Calculations on the reaction SiMe3(NMe2) → SiMe3* + NMe2* (opening one of the surface's Si-O bonds; SiMe3(NMe2) = (dimethylamino)trimethylsilane) on alpha-cristobalite SiO2(101) with a surface Cl concentration of 4.9 atoms nm⁻² (A = 1.63 nm², P = 10 Pa) with transition-state theory on ωB97M-V//r2SCAN+rVV10 (remark: r2SCAN+rVV10 missed its lab check on sticking probabilities; the product can fall back, so it assumes a further step that takes 1 s; with estimated vibrations) yield a log10 of the net rate per site in s⁻¹ at 150 °C, for this reaction in the absence of competing ones of -38.4, a log10 of the net rate per site in s⁻¹ at 250 °C, for this reaction in the absence of competing ones of -34.2, a log10 of the net rate per site in s⁻¹ at 350 °C, for this reaction in the absence of competing ones of -31.3 and a log10 of the net rate per site in s⁻¹ at 450 °C, for this reaction in the absence of competing ones of -29.2.
Calculations on monoclinic (P21/c) Hf0.5Zr0.5O2 with Sn on 18.8% of the cation sites (stress-free, one quasi-random Hf13Zr13Sn6O64 cell) with HSE06 hybrid DFT (remark: not checked against measurements) yield a shortest lattice parameter of the pseudocubic cell of 5.125 angstrom, a pseudocubic lattice parameter bpc, with apc ≤ bpc ≤ cpc of 5.140 angstrom and a longest pseudocubic lattice constant of 5.372 angstrom.
Calculations on a substitutional Ge impurity at the Al site in copper dialuminide (I4/mcm) with RPBE (remark: not checked against measurements) yield a formation energy above that of the most favorable Ge site, at the Cu-rich extreme where the formation energy of a native defect falls to zero of 0.00 eV, a formation energy above that of the most favorable Ge site, at the Al-rich extreme where the formation energy of a native defect falls to zero of 0.01 eV and a ΔEf relative to the most stable Ge site (midpoint chemical potentials) of 0.00 eV.
With r2SCAN+rVV10 with PBEsol's Born charges and ε∞, we obtain for perovskite-phase SrTiO3 with 1 zinc and 2 niobium co-substituted for titanium in every 4 formula units (most favorable arrangement found, cell and ions relaxed, space group P1, pseudo-cubic axes with a ≤ b ≤ c, monodomain fixed-strain response at 0 K) (remark: this method missed its lab check; a very soft mode makes the permittivity uncertain along one axis; the cell is polar, so this may be a frozen ferroelectric's response; omits the quantum motion that keeps real SrTiO3 non-polar) an average static dielectric constant of 146, a static dielectric constant ε0 in the a direction of 322, a static dielectric tensor component εbb of 63.4 and a static permittivity parallel to the c axis of 53.0.